Calculated properties

amorphous ternary oxide containing indium and zinc in a mole ratio of 1 to 2, O atom (bonded to 1 In and 2 Zn; 2.98 Å from the defect) at interstitial H (charge -1; as H on metal; nearest metals Zn at 1.8 Å, In at 1.9 Å, In at 2.3 Å, Zn at 2.8 Å and Zn at 3.2 Å); LAK on r2SCAN geometries (remark: such values missed their lab check; a learned potential made the glass; usually not the lowest form at this charge; includes a lasting rearrangement of the glass); quadrupole coupling C_Q of ¹⁷O 3.78 MHz
amorphous ternary oxide containing indium and gallium in a mole ratio of 1 to 2, O atom (bonded to 1 In and 2 Ga at 1.82 to 2.14 Å), defect-free, melt-quenched sample 6; r2SCAN with semicore states (remark: such values missed their lab check; a learned potential made the glass); quadrupole coupling C_Q of ¹⁷O 4.29 MHz
amorphous In-Ga-Zn oxide (In:Ga:Zn = 4:1:1), O atom (bonded to 3 In and 1 Zn; 3.12 Å from the defect) at an O vacancy (charge +2; the missing O was bonded to 3 In and 2 Zn; nearest metals In at 2.3 Å, Zn at 2.5 Å, In at 2.5 Å, Zn at 2.5 Å and In at 2.6 Å); DFT-r2SCAN (remark: such values missed their lab check; a learned potential made the glass; includes a lasting rearrangement of the glass); quadrupole coupling C_Q of ¹⁷O 1.96 MHz; field-gradient asymmetry η 0.78
amorphous ternary oxide containing indium and zinc in a mole ratio of 1 to 5, O atom (bonded to 3 Zn; 3.07 Å from the defect) at interstitial H (charge +1; as a hydroxyl; nearest metals Zn at 2.4 Å, Zn at 2.4 Å, Zn at 2.5 Å, In at 2.7 Å and Zn at 2.7 Å); LAK on r2SCAN geometries (remark: such values missed their lab check; a learned potential made the glass); quadrupole coupling C_Q of ¹⁷O 2.49 MHz
amorphous indium gallium zinc oxide with an atomic ratio of In:Ga:Zn = 1:2:1, O atom (bonded to 2 In, 1 Ga and 1 Zn at 1.94 to 2.38 Å), defect-free, melt-quenched sample 7; LAK on r2SCAN geometries (remark: such values missed their lab check; a learned potential made the glass); quadrupole coupling C_Q of ¹⁷O -1.72 MHz
amorphous indium gallium zinc oxide with an atomic ratio of In:Ga:Zn = 1:4:1, O atom (bonded to 1 In and 2 Ga; to 1 In and 3 Ga without the defect; 2.86 Å from the defect) at an O vacancy holding one H (charge +1; as H on metal; the missing O was bonded to 1 In, 1 Ga and 1 Zn; nearest metals Ga at 1.9 Å, In at 2.2 Å, Zn at 2.2 Å, Ga at 3.4 Å and Ga at 3.6 Å); HSE06 on r2SCAN geometries (remark: such values missed their lab check; a learned potential made the glass); quadrupole coupling C_Q of ¹⁷O 3.45 MHz
amorphous Ga-Zn oxide (Ga:Zn = 2:1), O atom (bonded to 2 Ga and 1 Zn; to 2 Ga and 2 Zn without the defect; 2.45 Å from the defect) at an O vacancy holding two H (charge +2; as one H on metal and a hydroxyl; the missing O was bonded to 2 Ga and 2 Zn; nearest metals Ga at 1.7 Å, Ga at 2.3 Å, Zn at 2.4 Å, Zn at 2.5 Å and Ga at 3.5 Å); HSE06 on r2SCAN geometries (remark: such values missed their lab check; a learned potential made the glass); quadrupole coupling C_Q of ¹⁷O 5.42 MHz
amorphous InGaZnO4 of low density (5.53 g/cm³), O atom (bonded to 4 In; 3.40 Å from the defect) at interstitial H (charge +1; as a hydroxyl; nearest metals In at 2.5 Å, In at 2.6 Å, Ga at 2.9 Å, In at 3.2 Å and In at 3.5 Å); HSE06 on r2SCAN geometries (remark: such values missed their lab check; a learned potential made the glass); quadrupole coupling C_Q of ¹⁷O 3.62 MHz
amorphous indium gallium zinc oxide with an atomic ratio of In:Ga:Zn = 3:2:1, O atom (bonded to 3 In and 1 Ga at 1.99 to 2.28 Å), defect-free, melt-quenched sample 8; r2SCAN with semicore states (remark: such values missed their lab check; a learned potential made the glass; the sign means little, as η is near 1); quadrupole coupling C_Q of ¹⁷O -3.13 MHz
amorphous ternary oxide containing gallium and zinc in a mole ratio of 5 to 1, O atom (bonded to 3 Ga; 3.50 Å from the defect) at an O vacancy (charge 0; the missing O was bonded to 3 Ga; nearest metals Ga at 1.5 Å, Ga at 1.7 Å, Ga at 2.9 Å, Ga at 3.0 Å and Zn at 3.5 Å); DFT-r2SCAN (remark: such values missed their lab check; a learned potential made the glass); quadrupole coupling C_Q of ¹⁷O 6.68 MHz; field-gradient asymmetry η 0.54
amorphous In-Ga-Zn oxide (In:Ga:Zn = 2:3:1), O atom (bonded to 1 In and 3 Ga; 3.85 Å from the defect) at interstitial H (charge -1; as a hydroxyl; nearest metals Zn at 2.3 Å, Ga at 2.5 Å, In at 2.7 Å, In at 3.0 Å and Ga at 3.1 Å); HSE06 on r2SCAN geometries (remark: such values missed their lab check; a learned potential made the glass; it may ionize in a larger cell; metals trap two of the electrons, and in HSE06 such forms are almost never as stable as charge +1; includes a lasting rearrangement of the glass); quadrupole coupling C_Q of ¹⁷O 4.04 MHz
amorphous ternary oxide containing indium and zinc in a mole ratio of 5 to 1, O atom (bonded to 1 In and 3 Zn; 3.23 Å from the defect) at an O vacancy (charge 0; the missing O was bonded to 1 In and 2 Zn; nearest metals Zn at 1.6 Å, Zn at 1.6 Å, In at 1.8 Å, In at 3.1 Å and In at 3.6 Å); DFT-r2SCAN (remark: such values missed their lab check; a learned potential made the glass); quadrupole coupling C_Q of ¹⁷O 3.03 MHz; field-gradient asymmetry η 0.33
amorphous ternary oxide containing gallium and zinc in a mole ratio of 1 to 2, O atom (bonded to 1 Ga and 3 Zn; 3.30 Å from the defect) at interstitial H (charge +1; as a hydroxyl; nearest metals Zn at 2.3 Å, Zn at 2.5 Å, Ga at 2.6 Å, Zn at 2.8 Å and Ga at 2.9 Å); DFT-r2SCAN (remark: such values missed their lab check; a learned potential made the glass; includes a lasting rearrangement of the glass; the sign means little, as η is near 1); quadrupole coupling C_Q of ¹⁷O -1.93 MHz; field-gradient asymmetry η 0.98
amorphous ternary oxide containing indium and zinc in a mole ratio of 2 to 1, O atom (bonded to 4 In; 3.06 Å from the defect) at an O vacancy holding two H (charge 0; as two H on metals; the missing O was bonded to 3 In and 1 Zn; nearest metals In at 2.0 Å, In at 2.1 Å, In at 2.4 Å, Zn at 2.7 Å and In at 3.3 Å); DFT-r2SCAN (remark: such values missed their lab check; a learned potential made the glass; the sign means little, as η is near 1); quadrupole coupling C_Q of ¹⁷O -1.00 MHz; field-gradient asymmetry η 0.95
non-crystalline Ga2O3, O atom (bonded to 3 Ga; 3.91 Å from the defect) at interstitial H (charge -1; as a hydroxyl; nearest metals Ga at 2.4 Å, Ga at 2.6 Å, Ga at 3.0 Å, Ga at 3.4 Å and Ga at 3.4 Å); DFT-r2SCAN (remark: such values missed their lab check; a learned potential made the glass; metals trap two of the electrons; includes a lasting rearrangement of the glass); quadrupole coupling C_Q of ¹⁷O 5.31 MHz; field-gradient asymmetry η 0.14
amorphous ternary oxide containing indium and gallium in a mole ratio of 3 to 1, O atom (bonded to 4 In; 2.75 Å from the defect) at interstitial H (charge +1; as a hydroxyl; nearest metals Ga at 2.4 Å, In at 2.6 Å, In at 2.7 Å, In at 2.8 Å and In at 3.1 Å); LAK on r2SCAN geometries (remark: such values missed their lab check; a learned potential made the glass; the sign means little, as η is near 1); quadrupole coupling C_Q of ¹⁷O -2.18 MHz
amorphous Ga-Zn oxide (Ga:Zn = 1:5), O atom (bonded to 3 Zn; 3.95 Å from the defect) at interstitial H (charge +1; as a hydroxyl; nearest metals Zn at 2.6 Å, Zn at 2.6 Å, Zn at 2.7 Å, Zn at 3.1 Å and Ga at 3.4 Å); HSE06 on r2SCAN geometries (remark: such values missed their lab check; a learned potential made the glass; includes a lasting rearrangement of the glass); quadrupole coupling C_Q of ¹⁷O 5.01 MHz
amorphous Ga-Zn oxide (Ga:Zn = 1:1), O atom (bonded to 1 Ga and 2 Zn; 3.12 Å from the defect) at an O vacancy (charge +2; the missing O was bonded to 2 Ga and 1 Zn; nearest metals Ga at 1.8 Å, Zn at 2.5 Å, Ga at 2.6 Å, Ga at 2.7 Å and Ga at 3.4 Å); DFT-r2SCAN (remark: such values missed their lab check; a learned potential made the glass; includes a lasting rearrangement of the glass; the sign means little, as η is near 1); quadrupole coupling C_Q of ¹⁷O -4.02 MHz; field-gradient asymmetry η 0.94
amorphous ternary oxide containing indium and gallium in a mole ratio of 1 to 1, O atom (bonded to 3 In and 1 Ga; 2.46 Å from the defect) at an O vacancy holding one H (charge -1; as H on metal; the missing O was bonded to 1 In and 2 Ga; nearest metals Ga at 1.6 Å, Ga at 1.6 Å, In at 2.3 Å, In at 3.4 Å and Ga at 3.6 Å); HSE06 on r2SCAN geometries (remark: such values missed their lab check; a learned potential made the glass; metals trap two of the electrons, and in HSE06 such forms are almost never as stable as charge +1); quadrupole coupling C_Q of ¹⁷O -3.22 MHz
amorphous ternary oxide containing indium and zinc in a mole ratio of 1 to 1, O atom (bonded to 2 In and 2 Zn; 3.54 Å from the defect) at an O vacancy with one H 2.0 Å away (charge -1; as H on metal; the missing O was bonded to 1 In and 3 Zn; the metals nearest to the vacant site are In at 1.6 Å, Zn at 1.9 Å, Zn at 2.1 Å, Zn at 2.6 Å and Zn at 3.3 Å); HSE06 on r2SCAN geometries (remark: such values missed their lab check; a learned potential made the glass; it may ionize in a larger cell; metals trap two of the electrons, and in HSE06 such forms are almost never as stable as charge +1; the sign means little, as η is near 1); quadrupole coupling C_Q of ¹⁷O 1.74 MHz
amorphous indium gallium zinc oxide with an atomic ratio of In:Ga:Zn = 10:1:1, O atom (bonded to 2 In and 1 Ga; 2.51 Å from the defect) at interstitial H (charge -1; as H on metal; nearest metals In at 1.8 Å, In at 2.6 Å, In at 2.9 Å, In at 3.0 Å and In at 3.1 Å); DFT-r2SCAN (remark: such values missed their lab check; a learned potential made the glass; the structure isn't a minimum in HSE06; usually not the lowest form at this charge); quadrupole coupling C_Q of ¹⁷O 5.52 MHz; field-gradient asymmetry η 0.32
amorphous ternary oxide containing indium and gallium in a mole ratio of 1 to 5, O atom (bonded to 1 In and 2 Ga; 3.05 Å from the defect) at an O vacancy holding one H (charge +1; as H on metal; the missing O was bonded to 3 Ga; nearest metals Ga at 1.7 Å, Ga at 2.1 Å, Ga at 2.2 Å, Ga at 3.4 Å and Ga at 3.6 Å); LAK on r2SCAN geometries (remark: such values missed their lab check; a learned potential made the glass; the structure isn't a minimum in HSE06); quadrupole coupling C_Q of ¹⁷O 5.89 MHz
amorphous ternary oxide containing indium and zinc in a mole ratio of 1 to 3, O atom (bonded to 3 In and 1 Zn; 3.88 Å from the defect) at an O vacancy (charge +2; the missing O was bonded to 1 In and 3 Zn; nearest metals Zn at 2.2 Å, Zn at 2.2 Å, In at 2.6 Å, Zn at 2.6 Å and Zn at 3.5 Å); DFT-r2SCAN (remark: such values missed their lab check; a learned potential made the glass); quadrupole coupling C_Q of ¹⁷O 1.65 MHz; field-gradient asymmetry η 0.11
amorphous indium gallium zinc oxide with an atomic ratio of In:Ga:Zn = 3:1:1, O atom (bonded to 3 In; 1.72 Å from the defect) at interstitial H (charge +1; as a hydroxyl; nearest metals In at 2.3 Å, In at 2.6 Å, In at 2.7 Å, In at 2.9 Å and In at 3.3 Å); HSE06 on r2SCAN geometries (remark: such values missed their lab check; a learned potential made the glass; includes a lasting rearrangement of the glass); quadrupole coupling C_Q of ¹⁷O 4.35 MHz